Relaxed structures from a DFT study of Pt on Zr's site in HfZrO4 (P-1)

They can include metastable forms and reference structures, such as a clean host or a free molecule. Learned potentials proposed many of the starting structures, and made any amorphous part.

A periodic cell (Hf24O96PtZr23), relaxed in r2SCAN:
144
Lattice="4.2063 -10.4216 -5.2528 -4.2767 -10.3946 5.2606 -6.9153 -0.0147 -10.4522" pbc="T T T"
Zr -3.618 -10.654 -14.18
O -2.461 -9.15 -12.894
O -4.327 -11.315 -12.288
Pt -0.844 -10.336 -12.251
O -4.315 -6.112 -12.268
Hf -3.141 -12.773 -11.541
Hf -3.119 -7.643 -11.515
O -4.868 -13.88 -11.266
O -4.874 -8.687 -11.261
O -6.74 -16.901 -10.564
O -6.719 -11.698 -10.569
O -1.586 -11.553 -10.639
O -6.725 -6.498 -10.57
O -6.692 -1.289 -10.562
O -2.218 -8.97 -10.155
O -3.937 -17.355 -9.661
O -3.887 -12.15 -9.658
O -3.954 -6.894 -9.666
Hf -5.658 -18.409 -9.354
Hf -5.617 -13.227 -9.374
Hf -0.528 -8.092 -9.39
Hf -5.626 -8.021 -9.368
Hf -5.571 -2.841 -9.394
Zr -2.711 -10.585 -8.96
Zr -2.697 -5.446 -8.951
Zr -7.874 -15.846 -8.914
Zr -2.73 -15.837 -8.948
Zr -7.852 -10.638 -8.927
Zr -7.838 -5.43 -8.931
O -4.464 -14.747 -8.665
O 0.689 -9.559 -8.663
O -4.415 -4.32 -8.651
O -4.481 -9.539 -8.649
O -1.138 -11.78 -7.985
O -6.257 -6.552 -7.951
O -1.132 -6.594 -7.972
O -6.143 -1.359 -7.955
O -6.301 -17.001 -7.944
O -6.265 -11.773 -7.95
O -6.765 -14.265 -7.718
O -1.645 -14.272 -7.736
O -1.598 -9.088 -7.673
O -6.771 -9.05 -7.71
O -6.736 -3.818 -7.729
O -3.479 -16.521 -7.047
O -8.571 -11.291 -7.007
O -3.441 -11.287 -7.022
O 1.701 -11.309 -7.042
O -8.564 -6.084 -7.01
O -3.425 -6.082 -7.02
Zr -5.191 -15.397 -6.738
Zr -5.163 -10.184 -6.748
Zr -0.025 -10.205 -6.744
Zr -5.152 -4.972 -6.747
Hf -2.357 -18.064 -6.337
Hf -7.392 -12.801 -6.305
Hf -2.275 -12.8 -6.334
Hf -7.389 -7.587 -6.304
Hf -2.251 -7.6 -6.315
O -4.101 -19.196 -6.058
O -9.108 -13.88 -6.013
O -3.986 -13.889 -6.035
O -9.101 -8.677 -5.987
O -3.976 -8.666 -6.027
O 1.17 -8.691 -6.035
O -3.955 -3.457 -6.034
O -0.751 -16.928 -5.368
O -0.704 -11.707 -5.354
O -5.856 -16.863 -5.33
O -5.813 -11.695 -5.333
O -5.823 -6.469 -5.334
O -0.681 -6.493 -5.348
O -1.184 -14.36 -5.122
O -6.313 -14.323 -5.096
O -6.293 -9.129 -5.1
O -1.154 -9.139 -5.095
O -6.269 -3.885 -5.105
O -1.142 -3.94 -5.12
O -3.082 -17.395 -4.475
O 2.123 -6.94 -4.452
O -3.017 -12.165 -4.42
O 2.109 -12.162 -4.439
O -8.146 -12.123 -4.41
O -3.004 -6.947 -4.414
O -2.966 -1.761 -4.412
Hf 0.381 -13.24 -4.155
Hf -4.728 -13.248 -4.133
Hf -4.72 -8.017 -4.129
Hf 0.408 -8.023 -4.145
Hf -4.698 -2.794 -4.137
Zr -1.86 -15.879 -3.737
Zr -6.886 -10.653 -3.713
Zr -1.828 -10.641 -3.709
Zr -1.815 -5.427 -3.704
O -3.577 -14.768 -3.438
O 1.559 -14.739 -3.441
O -8.639 -9.493 -3.405
O -3.558 -9.539 -3.423
O 1.595 -9.525 -3.437
O -3.553 -4.324 -3.43
O -0.266 -16.975 -2.742
O -5.359 -11.781 -2.716
O -0.241 -11.774 -2.738
O -5.377 -6.573 -2.718
O -0.231 -6.565 -2.735
O -0.761 -19.467 -2.482
O -5.866 -14.266 -2.473
O -0.756 -14.268 -2.506
O -5.857 -9.07 -2.486
O -0.72 -9.06 -2.492
O -0.71 -3.856 -2.503
O -2.578 -16.519 -1.816
O -7.604 -11.288 -1.769
O -2.545 -11.289 -1.787
O -2.543 -6.084 -1.794
Zr -4.291 -15.404 -1.507
Zr 0.837 -15.378 -1.524
Zr -4.273 -10.19 -1.495
Zr 0.856 -10.185 -1.519
Zr -4.278 -4.992 -1.506
Zr 0.884 -5 -1.529
Hf -1.397 -18.002 -1.079
Hf -1.376 -12.805 -1.085
Hf -1.367 -7.593 -1.083
Hf -1.343 -2.398 -1.086
Hf -6.492 -12.82 -1.042
O -3.096 -13.883 -0.798
O -3.083 -8.673 -0.793
O -3.066 -3.474 -0.797
O -4.926 -11.691 -0.09
O -0.279 -14.327 0.118
O -5.411 -9.136 0.135
O -0.281 -9.126 0.119
O -0.24 -3.927 0.108
O -0.303 -19.522 0.154
O -2.125 -12.149 0.816
O -2.128 -6.933 0.813
Hf -3.846 -13.217 1.11
Hf -3.843 -8.016 1.1
Zr -6.069 -10.626 1.551
O -2.68 -14.729 1.815
O -2.669 -9.525 1.816
O -4.475 -11.759 2.53
Zr -3.381 -10.174 3.74

A periodic cell (Hf24O96PtZr23, charge +2), relaxed in r2SCAN:
144
Lattice="4.2063 -10.4216 -5.2528 -4.2767 -10.3946 5.2606 -6.9153 -0.0147 -10.4522" pbc="T T T"
Zr -3.641 -10.658 -14.196
O -2.479 -9.122 -12.941
O -4.331 -11.316 -12.288
O -4.323 -6.076 -12.262
Pt -0.94 -10.221 -12.071
Hf -3.174 -12.807 -11.55
Hf -3.174 -7.573 -11.561
O -4.877 -13.889 -11.265
O -4.861 -8.685 -11.275
O -6.737 -16.902 -10.569
O -6.715 -11.7 -10.569
O -1.564 -11.624 -10.615
O -6.699 -6.494 -10.574
O -2.004 -9.21 -10.483
O -6.687 -1.288 -10.544
O -3.929 -17.363 -9.654
O -3.878 -12.182 -9.653
O -3.867 -6.987 -9.659
Hf -5.669 -18.376 -9.387
Hf -5.637 -13.237 -9.367
Hf -5.622 -8.029 -9.372
Hf -0.467 -8.043 -9.393
Hf -5.565 -2.821 -9.386
Zr -7.889 -15.823 -8.933
Zr -2.727 -15.833 -8.944
Zr -2.725 -10.659 -8.924
Zr -7.849 -10.637 -8.929
Zr -7.836 -5.43 -8.94
Zr -2.683 -5.441 -8.944
O -4.467 -14.753 -8.659
O -4.437 -9.544 -8.674
O 0.699 -9.539 -8.663
O -4.418 -4.338 -8.669
O -6.321 -16.988 -7.953
O -6.257 -11.77 -7.95
O -1.137 -11.786 -7.979
O -1.111 -6.58 -7.975
O -6.245 -6.549 -7.96
O -6.145 -1.275 -7.888
O -1.643 -9.062 -7.792
O -6.767 -14.258 -7.715
O -1.638 -14.277 -7.734
O -6.738 -9.048 -7.719
O -6.721 -3.79 -7.74
O -3.467 -16.519 -7.04
O -8.565 -11.293 -7.007
O -3.439 -11.303 -7.027
O 1.69 -11.299 -7.046
O -8.556 -6.089 -7.012
O -3.422 -6.084 -7.032
Zr -0.034 -10.199 -6.766
Zr -5.151 -4.982 -6.753
Zr -5.18 -15.397 -6.738
Zr -5.161 -10.189 -6.75
Hf -2.28 -18.026 -6.346
Hf -7.389 -12.794 -6.302
Hf -2.27 -12.819 -6.315
Hf -7.379 -7.586 -6.307
Hf -2.252 -7.596 -6.331
O -4.034 -19.156 -6.019
O -9.108 -13.863 -5.99
O -3.994 -13.888 -6.023
O -3.977 -8.668 -6.04
O 1.16 -8.682 -6.05
O -3.948 -3.474 -6.031
O -9.07 -8.712 -5.949
O -0.733 -16.909 -5.362
O -0.71 -11.698 -5.354
O -0.683 -6.48 -5.354
O -5.856 -16.907 -5.337
O -5.824 -11.683 -5.323
O -5.824 -6.473 -5.336
O -6.312 -14.332 -5.093
O -1.183 -14.348 -5.119
O -6.297 -9.129 -5.095
O -1.171 -9.135 -5.142
O -6.266 -3.891 -5.109
O -1.16 -3.912 -5.13
O -3.057 -17.384 -4.458
O -3.035 -12.153 -4.416
O 2.104 -12.159 -4.443
O -8.155 -12.089 -4.376
O -3.002 -6.943 -4.431
O 2.122 -6.939 -4.45
O -2.984 -1.732 -4.435
Hf 0.38 -13.233 -4.152
Hf 0.4 -8.016 -4.162
Hf -4.741 -13.235 -4.127
Hf -4.707 -8.011 -4.138
Hf -4.688 -2.822 -4.127
Zr -1.847 -15.848 -3.721
Zr -6.909 -10.607 -3.706
Zr -1.83 -10.633 -3.716
Zr -1.805 -5.43 -3.711
O -3.579 -14.754 -3.436
O 1.563 -14.735 -3.442
O -3.571 -9.541 -3.427
O 1.593 -9.517 -3.447
O -3.535 -4.322 -3.426
O -8.691 -9.467 -3.255
O -0.261 -16.969 -2.742
O -5.47 -11.76 -2.687
O -0.245 -11.765 -2.739
O -5.361 -6.57 -2.718
O -0.22 -6.556 -2.738
O -0.755 -19.463 -2.484
O -5.871 -14.258 -2.475
O -0.755 -14.26 -2.506
O -5.866 -9.061 -2.482
O -0.726 -9.053 -2.513
O -0.718 -3.843 -2.509
O -2.571 -16.502 -1.81
O -2.559 -11.291 -1.799
O -2.532 -6.082 -1.801
O -7.792 -11.228 -1.724
Zr -4.285 -15.389 -1.506
Zr 0.834 -15.385 -1.536
Zr -4.261 -10.179 -1.49
Zr 0.849 -10.186 -1.529
Zr -4.258 -4.982 -1.502
Zr 0.858 -4.968 -1.527
Hf -1.405 -18.001 -1.087
Hf -1.379 -12.794 -1.088
Hf -1.356 -7.589 -1.091
Hf -1.346 -2.391 -1.086
Hf -6.506 -12.829 -1.026
O -3.097 -13.874 -0.792
O -3.073 -8.668 -0.792
O -3.064 -3.465 -0.796
O -4.941 -11.678 -0.092
O -0.305 -19.519 0.147
O -0.284 -14.327 0.113
O -5.396 -9.12 0.137
O -0.266 -9.124 0.111
O -0.241 -3.919 0.107
O -2.13 -12.131 0.81
O -2.112 -6.926 0.804
Hf -3.846 -13.2 1.106
Hf -3.825 -8.009 1.105
Zr -6.055 -10.608 1.555
O -2.685 -14.71 1.82
O -2.649 -9.507 1.832
O -4.475 -11.749 2.534
Zr -3.378 -10.178 3.74

A periodic cell (Hf24O96PtZr23, charge -2), relaxed in r2SCAN:
144
Lattice="4.2063 -10.4216 -5.2528 -4.2767 -10.3946 5.2606 -6.9153 -0.0147 -10.4522" pbc="T T T"
Zr -3.524 -10.627 -14.136
O -2.723 -8.933 -13.141
O -4.293 -6.105 -12.261
O -4.352 -11.296 -12.242
Hf -3.159 -12.817 -11.605
Hf -3.098 -7.652 -11.615
O -4.887 -13.89 -11.269
O -4.876 -8.667 -11.28
Pt -0.619 -10.244 -11.202
O -6.75 -16.892 -10.564
O -1.638 -11.863 -10.555
O -6.727 -11.698 -10.559
O -6.696 -6.499 -10.559
O -6.658 -1.291 -10.589
O -2.107 -9.125 -10.335
O -3.931 -12.156 -9.66
O -3.875 -6.978 -9.654
O -3.924 -17.359 -9.648
Hf -5.626 -13.234 -9.363
Hf -5.587 -8.043 -9.368
Hf -0.43 -8.025 -9.412
Hf -5.603 -2.848 -9.358
Hf -5.672 -18.47 -9.345
Zr -2.736 -15.854 -8.952
Zr -2.691 -5.462 -8.955
Zr -7.846 -15.852 -8.909
Zr -2.701 -10.671 -8.945
Zr -7.833 -10.642 -8.917
Zr -7.816 -5.448 -8.916
O -4.453 -14.732 -8.656
O -4.436 -9.56 -8.654
O -4.426 -4.375 -8.664
O 0.785 -9.46 -8.609
O -1.101 -11.773 -7.961
O -1.09 -6.585 -7.978
O -6.373 -1.517 -8.018
O -6.225 -16.931 -7.939
O -6.252 -11.775 -7.943
O -6.236 -6.601 -7.946
O -6.763 -14.251 -7.701
O -1.611 -14.252 -7.73
O -6.744 -9.076 -7.707
O -1.587 -9.08 -7.735
O -6.731 -3.941 -7.697
O -3.391 -16.411 -6.999
O -8.547 -11.274 -6.98
O -3.422 -11.295 -7.024
O 1.713 -11.29 -7.037
O -8.541 -6.078 -7.004
O -3.398 -6.106 -7.023
Zr -0.012 -10.188 -6.751
Zr -5.171 -15.389 -6.73
Zr -5.171 -10.203 -6.722
Zr -5.138 -5.007 -6.734
Hf -2.254 -17.972 -6.33
Hf -7.392 -12.798 -6.275
Hf -2.258 -12.802 -6.306
Hf -7.387 -7.607 -6.292
Hf -2.23 -7.617 -6.325
O -4.022 -18.872 -6.121
O -9.137 -8.611 -6.084
O -9.115 -13.877 -6.024
O -3.986 -13.852 -6.019
O -3.951 -8.691 -6.03
O 1.17 -8.665 -6.036
O -3.94 -3.474 -6.032
O -0.671 -6.495 -5.353
O -5.838 -16.883 -5.324
O -0.68 -16.882 -5.342
O -5.839 -11.685 -5.313
O -0.691 -11.69 -5.339
O -5.791 -6.506 -5.332
O -6.3 -14.337 -5.088
O -1.162 -14.327 -5.113
O -6.287 -9.134 -5.097
O -1.149 -9.139 -5.116
O -6.265 -3.968 -5.095
O -1.126 -3.942 -5.115
O -3.004 -17.321 -4.41
O -3.017 -12.143 -4.407
O 2.122 -12.146 -4.445
O -2.983 -6.966 -4.417
O 2.142 -6.958 -4.432
O -2.938 -1.804 -4.362
O -8.135 -12.205 -4.349
Hf -4.755 -13.202 -4.115
Hf 0.427 -13.212 -4.149
Hf -4.722 -8.033 -4.136
Hf 0.432 -8.04 -4.14
Hf -4.695 -2.838 -4.121
Zr -1.824 -15.816 -3.699
Zr -1.815 -10.635 -3.699
Zr -1.789 -5.444 -3.708
Zr -7.082 -10.58 -3.626
O -8.723 -9.546 -3.612
O 1.567 -14.75 -3.45
O 1.535 -9.585 -3.459
O -3.562 -14.718 -3.417
O -3.551 -9.545 -3.424
O -3.527 -4.369 -3.431
O -0.249 -16.971 -2.732
O -5.382 -11.769 -2.686
O -0.246 -11.775 -2.724
O -0.208 -6.571 -2.73
O -5.332 -6.549 -2.723
O -0.749 -19.457 -2.521
O -5.871 -14.262 -2.471
O -0.731 -14.257 -2.487
O -0.744 -9.051 -2.49
O -5.849 -9.022 -2.488
O -0.695 -3.85 -2.493
O -2.548 -16.476 -1.78
O -2.546 -11.281 -1.774
O -2.508 -6.079 -1.78
O -7.591 -11.182 -1.623
Zr -4.284 -15.389 -1.504
Zr 0.851 -15.394 -1.515
Zr -4.294 -10.19 -1.51
Zr 0.868 -10.183 -1.528
Zr -4.239 -4.974 -1.503
Zr 0.893 -4.992 -1.522
Hf -1.379 -18.005 -1.082
Hf -1.371 -12.796 -1.074
Hf -1.352 -7.6 -1.073
Hf -1.323 -2.372 -1.067
Hf -6.496 -12.789 -1.046
O -3.092 -13.867 -0.787
O -3.083 -8.664 -0.801
O -3.052 -3.454 -0.805
O -4.914 -11.684 -0.076
O -0.307 -19.549 0.047
O -0.289 -14.332 0.128
O -5.404 -9.119 0.124
O -0.266 -9.129 0.125
O -0.25 -3.933 0.118
O -2.116 -12.157 0.837
O -2.1 -6.957 0.827
Hf -3.841 -13.223 1.12
Hf -3.826 -8.019 1.104
Zr -6.06 -10.624 1.553
O -2.673 -14.741 1.813
O -2.66 -9.548 1.786
O -4.472 -11.754 2.525
Zr -3.375 -10.163 3.73

A periodic cell (Hf24O96PtZr23, charge -4), relaxed in r2SCAN:
144
Lattice="4.2063 -10.4216 -5.2528 -4.2767 -10.3946 5.2606 -6.9153 -0.0147 -10.4522" pbc="T T T"
Zr -3.501 -10.626 -14.147
O -2.857 -8.897 -13.179
O -4.295 -6.112 -12.251
O -4.327 -11.28 -12.244
Hf -3.097 -12.763 -11.556
Hf -3.068 -7.686 -11.577
O -4.872 -13.866 -11.27
O -4.872 -8.671 -11.264
O -6.768 -16.871 -10.568
O -6.73 -11.694 -10.561
O -6.699 -6.497 -10.556
O -6.669 -1.315 -10.591
O -1.646 -11.818 -10.451
O -2.146 -9.022 -10.215
O -3.932 -17.352 -9.699
O -3.976 -12.098 -9.666
O -3.912 -6.925 -9.657
Hf -5.69 -18.427 -9.415
Hf -5.608 -13.228 -9.368
Hf -5.582 -8.045 -9.366
Hf -0.504 -8.065 -9.329
Hf -5.593 -2.84 -9.345
Zr -2.727 -15.869 -8.954
Zr -2.665 -10.638 -8.991
Zr -2.695 -5.458 -8.951
Zr -7.852 -15.854 -8.903
Zr -7.836 -10.643 -8.917
Zr -7.804 -5.438 -8.909
O -4.441 -14.736 -8.659
O -4.449 -9.547 -8.646
O 0.718 -9.543 -8.596
O -4.426 -4.377 -8.65
O -6.26 -11.775 -7.952
O -6.353 -1.509 -8.003
O -6.253 -16.895 -7.944
O -1.085 -11.761 -7.918
O -6.239 -6.609 -7.943
O -1.111 -6.568 -7.937
O -6.757 -14.254 -7.708
O -1.623 -14.249 -7.738
O -6.752 -9.086 -7.706
O -1.593 -9.078 -7.673
O -6.71 -3.929 -7.688
Pt -4.507 -19.676 -7.49
O -3.412 -16.459 -6.994
O -8.53 -11.259 -6.956
O -3.42 -11.299 -7.033
O 1.726 -11.295 -7.022
O -3.411 -6.126 -7.022
O -8.502 -6.012 -6.989
Zr -5.174 -15.409 -6.732
Zr -5.158 -10.208 -6.73
Zr -0.008 -10.203 -6.722
Zr -5.137 -5.007 -6.715
Hf -2.299 -18.03 -6.304
Hf -7.383 -12.815 -6.292
Hf -2.255 -12.796 -6.318
Hf -7.384 -7.605 -6.315
Hf -2.237 -7.61 -6.293
O -9.205 -8.475 -6.237
O 1.155 -8.644 -6.053
O -9.122 -13.878 -6.039
O -3.969 -13.869 -6.034
O -3.949 -8.703 -6.011
O -3.923 -3.53 -5.992
O -3.881 -19.087 -5.756
O -5.81 -11.71 -5.355
O -5.809 -16.887 -5.312
O -0.674 -11.707 -5.324
O -5.786 -6.513 -5.33
O -0.672 -6.504 -5.339
O -6.287 -14.358 -5.1
O -1.158 -14.348 -5.119
O -6.297 -9.126 -5.087
O -1.138 -9.148 -5.089
O -6.272 -3.979 -5.096
O -1.092 -3.976 -5.089
O -3.011 -17.325 -4.353
O -8.077 -12.308 -4.377
O -2.988 -12.156 -4.418
O 2.125 -12.158 -4.44
O -2.989 -6.96 -4.402
O 2.135 -6.955 -4.436
O -2.951 -1.77 -4.389
Hf 0.431 -13.224 -4.151
Hf -4.732 -13.211 -4.128
O -9.074 -9.877 -4.133
Hf -4.721 -8.053 -4.116
Hf 0.439 -8.042 -4.133
Hf -4.718 -2.784 -4.144
Zr -1.827 -15.839 -3.706
Zr -1.79 -10.646 -3.69
Zr -1.799 -5.44 -3.69
Zr -7.093 -10.663 -3.633
O 1.572 -14.757 -3.452
O 1.516 -9.611 -3.481
O -3.55 -14.716 -3.405
O -3.486 -9.54 -3.429
O -3.518 -4.35 -3.408
O -0.24 -16.968 -2.734
O -5.248 -11.774 -2.734
O -0.219 -11.79 -2.717
O -0.211 -6.575 -2.721
O -5.341 -6.544 -2.743
O -0.759 -19.454 -2.531
O -5.865 -14.271 -2.473
O -0.721 -14.256 -2.484
O -0.726 -9.051 -2.472
O -5.717 -9.035 -2.462
O -0.692 -3.853 -2.482
O -2.548 -16.46 -1.768
O -7.559 -11.423 -1.823
O -2.5 -11.287 -1.766
O -2.513 -6.085 -1.762
Zr -4.28 -15.39 -1.492
Zr 0.868 -15.373 -1.514
Zr -4.259 -10.21 -1.51
Zr 0.888 -10.191 -1.528
Zr -4.257 -4.981 -1.512
Zr 0.905 -5.001 -1.515
Hf -1.384 -18.006 -1.098
Hf -6.488 -12.807 -1.057
Hf -1.354 -12.808 -1.067
Hf -1.347 -7.603 -1.061
Hf -1.319 -2.379 -1.066
O -3.085 -13.864 -0.782
O -3.056 -8.673 -0.786
O -3.047 -3.47 -0.797
O -4.909 -11.702 -0.079
O -4.901 -6.491 -0.102
O -0.369 -19.536 0.005
O -0.273 -14.325 0.129
O -5.371 -9.146 0.141
O -0.263 -9.131 0.136
O -0.237 -3.936 0.132
O -2.102 -12.177 0.855
O -2.089 -6.965 0.854
Hf -3.84 -13.222 1.13
Hf -3.822 -8.033 1.113
Zr -6.062 -10.624 1.552
O -2.675 -14.745 1.819
O -2.678 -9.589 1.778
O -4.467 -11.752 2.529
Zr -3.351 -10.15 3.771

A periodic cell (Hf24O96PtZr23, charge -3, atomic moments summing to 0.9 μB), relaxed in r2SCAN:
144
Lattice="4.2063 -10.4216 -5.2528 -4.2767 -10.3946 5.2606 -6.9153 -0.0147 -10.4522" pbc="T T T"
Zr -3.527 -10.629 -14.126
O -2.724 -8.936 -13.13
O -4.309 -6.094 -12.277
O -4.361 -11.297 -12.243
Hf -3.176 -12.819 -11.593
Hf -3.113 -7.649 -11.604
O -4.901 -13.898 -11.271
O -4.909 -8.649 -11.289
Pt -0.622 -10.295 -11.104
O -6.757 -16.898 -10.566
O -6.741 -11.699 -10.562
O -6.725 -6.493 -10.562
O -6.669 -1.292 -10.583
O -1.683 -11.918 -10.497
O -2.306 -8.942 -10.209
O -3.976 -12.123 -9.672
O -3.961 -6.883 -9.673
O -3.928 -17.362 -9.647
Hf -5.627 -13.227 -9.365
Hf -0.466 -8.072 -9.445
Hf -5.597 -8.036 -9.371
Hf -5.674 -18.477 -9.335
Hf -5.61 -2.845 -9.349
Zr -2.738 -15.86 -8.952
Zr -2.681 -10.636 -8.981
Zr -2.702 -5.462 -8.959
Zr -7.852 -15.853 -8.913
Zr -7.845 -10.645 -8.918
Zr -7.824 -5.451 -8.913
O -4.457 -14.731 -8.663
O -4.466 -9.55 -8.651
O 0.809 -9.438 -8.574
O -4.425 -4.342 -8.636
O -1.116 -6.6 -7.979
O -6.378 -1.522 -8.004
O -6.229 -16.925 -7.944
O -6.268 -11.777 -7.942
O -1.081 -11.771 -7.946
O -6.253 -6.604 -7.94
O -6.769 -14.254 -7.705
O -1.615 -14.252 -7.734
O -6.766 -9.081 -7.705
O -1.582 -9.102 -7.709
O -6.745 -3.95 -7.689
O -3.399 -16.411 -7.001
O -8.561 -11.281 -6.986
O -3.418 -11.292 -7.045
O 1.713 -11.296 -7.035
O -8.553 -6.081 -6.999
O -3.412 -6.118 -7.026
Zr -5.179 -15.387 -6.73
Zr -5.168 -10.204 -6.733
Zr -0.012 -10.187 -6.746
Zr -5.141 -5.006 -6.724
Hf -2.28 -17.983 -6.323
Hf -7.401 -12.8 -6.278
Hf -2.257 -12.792 -6.322
Hf -7.394 -7.618 -6.29
Hf -2.232 -7.623 -6.329
O -4.03 -18.878 -6.103
O -9.149 -8.61 -6.086
O -9.125 -13.884 -6.021
O -3.985 -13.849 -6.033
O -3.949 -8.7 -6.028
O 1.178 -8.676 -6.016
O -3.938 -3.489 -6.014
O -0.672 -6.51 -5.358
O -5.85 -16.854 -5.329
O -0.686 -16.891 -5.343
O -5.841 -11.692 -5.325
O -0.687 -11.695 -5.335
O -5.796 -6.518 -5.332
O -6.308 -14.327 -5.091
O -1.167 -14.335 -5.118
O -6.279 -9.133 -5.107
O -1.147 -9.144 -5.105
O -6.273 -3.993 -5.097
O -1.113 -3.97 -5.109
O -3.019 -17.32 -4.411
O -8.153 -12.203 -4.378
O 2.114 -12.151 -4.443
O -3.008 -12.145 -4.422
O -2.988 -6.97 -4.42
O 2.134 -6.952 -4.436
O -2.917 -1.828 -4.353
Hf 0.418 -13.218 -4.151
Hf -4.747 -13.206 -4.124
Hf -4.728 -8.041 -4.136
Hf 0.431 -8.046 -4.135
Hf -4.695 -2.834 -4.116
Zr -1.835 -15.831 -3.709
Zr -1.817 -10.638 -3.699
Zr -1.799 -5.454 -3.71
Zr -7.082 -10.608 -3.626
O -8.718 -9.549 -3.621
O 1.536 -9.584 -3.452
O 1.559 -14.755 -3.449
O -3.563 -14.725 -3.42
O -3.544 -9.541 -3.423
O -3.533 -4.383 -3.425
O -0.256 -16.977 -2.735
O -5.293 -11.785 -2.707
O -0.248 -11.782 -2.725
O -5.34 -6.555 -2.724
O -0.217 -6.575 -2.73
O -0.748 -19.46 -2.516
O -5.873 -14.273 -2.474
O -0.739 -14.26 -2.489
O -0.745 -9.055 -2.486
O -5.851 -9.033 -2.488
O -0.703 -3.855 -2.491
O -2.556 -16.486 -1.783
O -2.537 -11.28 -1.774
O -2.517 -6.085 -1.775
O -7.532 -11.281 -1.728
Zr -4.291 -15.404 -1.509
Zr 0.836 -15.402 -1.517
Zr -4.3 -10.202 -1.517
Zr 0.86 -10.183 -1.522
Zr -4.251 -4.981 -1.504
Zr 0.887 -4.994 -1.522
Hf -1.383 -18.011 -1.08
Hf -6.482 -12.809 -1.058
Hf -1.38 -12.802 -1.075
Hf -1.363 -7.606 -1.071
Hf -1.327 -2.374 -1.068
O -3.099 -13.876 -0.794
O -3.089 -8.671 -0.801
O -3.054 -3.462 -0.804
O -4.914 -11.693 -0.083
O -0.312 -19.552 0.057
O -0.295 -14.333 0.125
O -5.41 -9.127 0.123
O -0.281 -9.131 0.13
O -0.255 -3.931 0.126
O -2.124 -12.164 0.836
O -2.114 -6.962 0.833
Hf -3.85 -13.225 1.118
Hf -3.837 -8.03 1.102
Zr -6.074 -10.628 1.551
O -2.68 -14.738 1.811
O -2.67 -9.555 1.785
O -4.475 -11.756 2.524
Zr -3.383 -10.167 3.734
